DFT results

crystal; case; theory; remark; ΔG_PC relative to isolated reactants (T = 25 °C) [kJ mol⁻¹]
hydrolytic Si–N scission by the acid H3O⁺(aq) in a Si(NH2)2F-NHSiH3 cluster representing silicon nitride; with 4 extra explicit water molecules and 1 M etchant, via an associative route; r2SCAN-D4/SMD//B3LYP-D4; this method missed its lab check; -110.2
the aqueous cleavage of the Si-Si bond of Si(OH)3-SiH3 (a cluster model of silicon) by water (helped by F⁻); 3 further explicit waters, etchant at 1 mol/L, associative path; LC-ωPBE-D3(BJ)/SMD//B3LYP-D4; this method missed its lab check; -92.8
aqueous TiF3-OTi(OH)3 + H3PO4 reaction (Ti–O cleavage, TiO2 cluster model); with 3 extra explicit water molecules and 1 M etchant, route where the new group first attaches to the metal; ωB97M-V/C-PCM//B3LYP-D4; "this method missed its lab check; includes the metal's uptake of water; the metal may hold too few waters; forms with a further bridge, which can be much lower, were left out"; 6.0
the aqueous cleavage of the Sc-N bond of Sc(OH)2(H2O)-NHSc(OH)2(H2O) (a cluster model of ScN) by HF2⁻; 3 further explicit waters, etchant at 1 mol/L, a path on which the metal first binds the new group; r2SCAN-D4/SMD//B3LYP-D4; "this method missed its lab check; includes the metal's uptake of water; the metal may hold too few waters; forms with a further bridge, which can be much lower, were left out"; -163.2
aqueous-phase scission of the silicon–carbon bond in Si(NH2)3-CH2SiH3 (a molecular model for SiCN) by the HF2⁻ ion; with 3 extra explicit water molecules and 1 M etchant, via an associative route; r2SCAN-D4/SMD//B3LYP-D4; this method missed its lab check; -112.4
aqueous Ga(OH)2(H2O)-AsH2 + H3PO4 reaction (Ga–As cleavage, GaAs cluster model); with 4 extra explicit water molecules and 1 M etchant, route where the new group first attaches to the metal; ωB97M-V/C-PCM//B3LYP-D4; "this method missed its lab check; includes the metal's uptake of water; the metal may hold too few waters"; 3.3
Si–O bond cleavage in Si(OH)3-OSiH3 (a cluster model of SiO2) by HF together with H3O⁺ in aqueous solution; with 3 extra water molecules treated explicitly, 1 mol L⁻¹ preassembled etchant, via an associative pathway; PBE0-D3(BJ)/SMD//B3LYP-D4; this method missed its lab check; 11.7
H2SO4-aided aqueous reaction of water with the SiO2 model cluster Si(OSiH3)(OH)2-OSiH3 that breaks the Si–O bond; with 3 extra water molecules treated explicitly, 1 mol L⁻¹ preassembled etchant, via an associative pathway; LC-ωPBE-D3(BJ)/SMD//B3LYP-D4; this method missed its lab check; 39.1
the aqueous cleavage of the Si-N bond of Si(NH2)2F-NHSiH3 (a cluster model of silicon nitride) by HF; 6 further explicit waters, etchant at 1 mol/L, associative path; ωB97M-V/SMD//B3LYP-D4; this method missed its lab check; -105.8
H3O⁺-mediated Si–N bond hydrolysis in Si(CH3)2(NH2)–NHSiH3 (SiCN cluster model) in aqueous solution; with 3 extra explicit water molecules and 1 M etchant, via an associative route; ωB97M-V/C-PCM//B3LYP-D4; this method missed its lab check; -62.9
the aqueous oxidation of the Ge-Si bond of Ge(OSiH3)3-SiH3 (a cluster model of SiGe under its native oxide) by HO2⁻; 3 further explicit waters, etchant at 1 mol/L, multistep oxidation; r2SCAN-D4/SMD//B3LYP-D4; this method missed its lab check; -470.2
the aqueous cleavage of the Si-N bond of Si(NHSiH3)2(NH2)-NHSiH3 (a cluster model of silicon nitride) by F⁻; 3 further explicit waters, etchant at 1 mol/L, associative path; PBE0-D3(BJ)/SMD//B3LYP-D4; this method missed its lab check; 8.5
the aqueous cleavage of the In-P bond of InCl2(H2O)-PH2 (a cluster model of InP) by H3PO4; 3 further explicit waters, etchant at 1 mol/L, a path on which the metal first binds the new group; ωB97M-V/SMD//B3LYP-D4; "this method missed its lab check; includes the metal's uptake of water; the metal may hold too few waters"; -10.0
Si–Si bond scission by HF2⁻ in water for the silicon model cluster SiH(SiH3)(OH)–SiH3; with 3 extra explicit water molecules and 1 M etchant, via an associative route; r2SCAN-D4/SMD//B3LYP-D4; this method missed its lab check; -93.2
OH⁻ attack on Si(OSiH3)3–H (molecular model of native silicon oxide) in water with rupture of the Si–H bond; with 3 extra explicit water molecules and 1 M etchant, via an associative route; ωB97M-V/SMD//B3LYP-D4; this method missed its lab check; -108.4
breaking of the silicon–silicon bond in SiH3-SiH3 (a molecular model of silicon) by the OH⁻ ion in water; with 3 extra explicit water molecules and 1 M etchant, via an associative route; DLPNO-CCSD(T)/CBS//B3LYP-D4 plus ωB97M-V/SMD solvation; this method missed its lab check; -70.7
aqueous cleavage of the Si-O bond of Si(C2H5)(OH)2-OSiH3 (a cluster model of a low-k film or a silane's monolayer) by HF with H3O⁺; with 3 extra water molecules treated explicitly, 1 mol L⁻¹ preassembled etchant, via an associative pathway; r2SCAN-D4/SMD//B3LYP-D4; this method missed its lab check; 11.7
Si–O bond cleavage in Si(OH)2F-OSi(OH)3 (a cluster model of SiO2) by HF together with H3O⁺ in aqueous solution; with 3 extra water molecules treated explicitly, 1 mol L⁻¹ preassembled etchant, via an associative pathway; LC-ωPBE-D3(BJ)/SMD//B3LYP-D4; this method missed its lab check; 24.7
Si(NH2)3-OSiH3 + HF2⁻ reaction in water (Si–O cleavage, silicon oxynitride cluster model); with 3 extra explicit water molecules and 1 M etchant, via an associative route; r2SCAN-D4/SMD//B3LYP-D4; this method missed its lab check; -21.6
oxidative attack of H2O2 together with HCl on the Si–Si bond of the silicon model cluster Si(OH)3-SiH3 in water; 3 more explicit waters, c(etchant) = 1 mol/L, etchant preassembled, oxidation in multiple steps; PBE0-D3(BJ)/SMD//B3LYP-D4; this method missed its lab check; -522.2
the aqueous cleavage of the Si-N bond of Si(NH2)2(OH)-NH2 (a cluster model of silicon nitride) by F⁻; 3 further explicit waters, etchant at 1 mol/L, associative path; PBE0-D3(BJ)/SMD//B3LYP-D4; this method missed its lab check; -6.4
the aqueous cleavage of the Si-Si bond of Si(SiH3)(OH)2-SiH3 (a cluster model of silicon) by NH2O⁻; 3 further explicit waters, etchant at 1 mol/L, associative path; DLPNO-CCSD(T)/CBS//B3LYP-D4 plus ωB97M-V/SMD solvation; this method missed its lab check; -117.0
H3O⁺-mediated Si–N bond hydrolysis in Si(NH2)3–N(CH3)2 (SiCN cluster model) in aqueous solution; with 3 extra explicit water molecules and 1 M etchant, via an associative route; PBE0-D3(BJ)/SMD//B3LYP-D4; this method missed its lab check; -147.3
aqueous cleavage of the Ti-N bond of Ti(OOH)(OH)2-NHTi(OH)3 (a cluster model of titanium nitride in peroxide) by HF2⁻; with 3 extra explicit water molecules and 1 M etchant, route where the new group first attaches to the metal; ωB97M-V/SMD//B3LYP-D4; "this method missed its lab check; includes the metal's uptake of water; the metal may hold too few waters; forms with a further bridge, which can be much lower, were left out"; -83.6
Ge–O bond cleavage in GeF3-OGe(OH)3 (a cluster model of GeO2) by HF together with H3O⁺ in aqueous solution; with 3 extra water molecules treated explicitly, 1 mol L⁻¹ preassembled etchant, via an associative pathway; LC-ωPBE-D3(BJ)/SMD//B3LYP-D4; this method missed its lab check; -29.6
aqueous cleavage of the Si-N bond of Si(NH2)2F-NHSiH3 (a cluster model of silicon nitride) by acetic acid; with 3 extra explicit water molecules and 1 M etchant, via an associative route; r2SCAN-D4/SMD//B3LYP-D4; this method missed its lab check; -49.1
wet-etch step in which aqueous H2O2 breaks the Sc-O bond of the Sc2O3 cluster model Sc(OH)2(H2O)-OSc(OH)2(H2O) while keeping its own O-O bond; with 3 extra explicit water molecules and 1 M etchant, route where the new group first attaches to the metal; ωB97M-V/SMD//B3LYP-D4; "this method missed its lab check; includes the metal's uptake of water; the metal may hold too few waters; forms with a further bridge, which can be much lower, were left out"; -47.7
aqueous cleavage of the Si-F bond of Si(OSiH3)3-F (a cluster model of fluorinated SiO2) by water (helped by F⁻); with 3 extra explicit water molecules and 1 M etchant, via an associative route; r2SCAN-D4/SMD//B3LYP-D4; this method missed its lab check; 18.6
aqueous NbO(OH)2-ONbO(OH)2 + HCl reaction (Nb–O cleavage, Nb2O5 cluster model); microsolvated by 3 additional H2O, c(preassociated etchant) = 1 mol/L, entering ligand first adds to the metal center; r2SCAN-D4/SMD//B3LYP-D4; "this method missed its lab check; includes the metal's uptake of water; the metal may hold too few waters; forms with a further bridge, which can be much lower, were left out"; -6.2
aqueous-phase reaction of OH⁻ with Ge(GeH3)2(OH)-GeH3 (Ge cluster model) that breaks the Ge-Ge bond; with 3 extra explicit water molecules and 1 M etchant, via an associative route; PBE0-D3(BJ)/SMD//B3LYP-D4; this method missed its lab check; 30.4
aqueous Si(OSiH3)F2-OSiH3 + HCl reaction (Si–O cleavage, SiO2 cluster model); with 3 extra water molecules treated explicitly, 1 mol L⁻¹ preassembled etchant, via an associative pathway; r2SCAN-D4/SMD//B3LYP-D4; this method missed its lab check; 67.8
Ta–O bond cleavage in TaO(OH)2-OTaO(OH)2 (a cluster model of Ta2O5) by aqueous NH2OH attacking through its O atom; with 3 extra explicit water molecules and 1 M etchant, route where the new group first attaches to the metal; ωB97M-V/SMD//B3LYP-D4; "this method missed its lab check; includes the metal's uptake of water; the metal may hold too few waters; forms with a further bridge, which can be much lower, were left out"; -30.7